Calculations on an intermediate of the gas-phase reaction Hf(CH3O)3Cp + HOSiH2OSiH2OH → Hf(OSiH2OSiH2OH)(CH3O)2Cp + CH3OH (singlet, whose only reacting bonds are the old Hf-O and the old H-O and the new Hf-O and the new H-O, off the path; path: direct proton transfer from the second OH; second reactant: a molecular model of a pair of neighbouring silanols; surface modeled: silica) with r2SCAN-D4//ωB97X-D3(BJ) (remark: not checked against measurements) yield a 298 K enthalpy referenced to the isolated reactants of -96.5 kJ mol⁻¹. Calculations on an intermediate (IM) formed from TiI4 and SiH2 en route to the insertion product Ti(SiH2I)I3 in the gas phase (S = 0, new bonds formed and old bonds not yet broken) with ωB97M-V//ωB97X-D3(BJ) (remark: not checked against measurements) yield a 298 K enthalpy referenced to the isolated reactants of -125.6 kJ mol⁻¹.